First-principles data

At the r2SCAN+rVV10 level, 2H-VTe2 (P63/mmc) shows a ΔHf of -0.41 eV atom⁻¹.
According to PET-OMat-S (machine-learned potential), HgCd₄S₅ (No. 160) has a ΔHf of -0.54 eV atom⁻¹.
At the PET-MAD-S 1.6 (machine-learned potential) level, BaInGa3 (I-4m2) (+3% biaxial strain in the (001) plane) (remark: without LO-TO splitting) shows a top zone-centre optical mode of 201 cm⁻¹.
According to HSE06, PbGeSi₂O₈ (No. 71) has a computed min. direct gap of 3.392 eV.
According to HSE06, Mg2BeHg3Se3Te3 (Cm) has a computed band gap Eg of 0.96 eV.
At the HSE06 level, HgZnSe2 (I-42d) (at 4.5 GPa) shows a mean atomic volume of 24.3 A^3/atom.
According to r²SCAN, Ga2Al4P3Bi3 (P-4m2) (remark: doubtful: the gap is so narrow that the bands may be inverted) has a CBM effective mass of 0.06 m0.
At the EAM (force field) level, TiNi5 (Cmmm) shows a mean atomic volume of 11.7 A^3/atom.
According to GW (G0W0@r2SCAN), YSeO₃F (No. 11) (-0.75% axial strain in the [100] direction) has a computed band gap Eg of 6.65 eV.
At the PET-MAD-S 1.6 (machine-learned potential) level, Li₂B₂STe₂Se (No. 5) shows a Hill-averaged shear modulus GH of 27.68 GPa, a modulus of elasticity (Hill average) of 69.51 GPa, a Poisson's ratio (Voigt–Reuss–Hill average) of 0.256, a vL (polycrystal) of 4.432 km/s, a vt (polycrystal) of 2.539 km/s and a ΘD (elastic) of 312.4 K.
According to HSE06, CuPtTi₄ (No. 65) has a mean atomic volume of 15.6 A^3/atom.
At the HSE06 level, SnZnInLa (No. 47) shows a computed band gap Eg of 0.00 eV.